First-principles data

monoclinic In3Ga5Al2As2Sb8 (space group Pm) / r2SCAN meta-GGA / In–neighbour distance averaged over the 4 closest atoms 2.786 Å / Ga–neighbour distance averaged over the 4 closest atoms 2.643 Å
tetragonal RbCuO (space group I4/mmm), cadmium incorporated on the copper sublattice, on 1 of 12 sublattice sites / DFT-LDA (remark: doubtful) / total spin magnetic moment of the cell 0.000 μ_B / largest on-site spin moment 0.000 μ_B